Simulation summary

With PBEsol, we obtain for rhombohedral Hf$_{3}$Si$_{3}$N$_{8}$ (R3) (+4.5% biaxial strain parallel to (0001)) a strain energy of 36.40 meV atom⁻¹ and a mean in-plane normal stress in the tension-positive convention of 9.514 GPa.